First-principles data

compound  symmetry  measured  method  effective mass of electrons [mₑ]
Cu2CoB2O6  P21/c  -  r2SCAN+U  13.00
La₃CdAlS₇  P6₃  -  r2SCAN meta-GGA  1.30
C₂H₃ClOS  Pnma  -  r2SCAN+rVV10  6.70
ordered Mg₂Sn₀.₅Si₀.₅  P4/mmm  Mg2Sn0.5Si0.5 (alloy, Fm-3m): electron mass 0.9 m_e (polycrystal, 1.9e+20 carriers per cm³, density-of-states, n-type, Sb-doped, two conduction bands, low-temperature heat capacity)  r2SCAN meta-GGA  0.29
YAuSnS₃  Pnma  -  r2SCAN meta-GGA  0.48
Be₄B₆O₁₂S  I-43m  -  r2SCAN meta-GGA  1.50
Li2NH  Pnma  -  r2SCAN meta-GGA  0.58
stannite Cu2CdGeSe4  I-42m  -  r2SCAN meta-GGA  0.05
SrCa₂RhO₆  P2₁/c  -  r2SCAN meta-GGA  6.00
Tl₂BaMo₂O₈  R-3m  -  r2SCAN meta-GGA  2.50
LiAgSO₄  I-4  -  r2SCAN meta-GGA  0.63
KAcCu2H6  C2/c  -  r2SCAN meta-GGA  0.61
Na3TaSe3S  R3m  -  r2SCAN+rVV10  2.70
Sr₄AsPBr₂  P2/m  -  r2SCAN+rVV10  0.45
Cs3Hg2CdF9  P-3m1  -  r2SCAN meta-GGA  0.41
C₁₃H₁₇NO  P2₁  -  r2SCAN+rVV10  7.00
K₄PbPu₃O₁₂  Im-3m  -  r2SCAN meta-GGA  3.40
MgBi  P2₁2₁2₁  -  r2SCAN+rVV10  0.09
Zn₂MnI₆  C2/m  -  r2SCAN+U+rVV10  0.46
C₈H₁₃NO₃S  P2₁  -  r2SCAN+rVV10  3.50
Na₂AgU₂Se₆  C2/m  -  r2SCAN+rVV10  2.90
AuAsF₆  Ia-3  -  r2SCAN meta-GGA  0.50
SrLaCuSe₃  Cmcm  -  r2SCAN+rVV10  0.72
MgMn₅Br₁₂  C2/m  -  r2SCAN+U+rVV10  1.60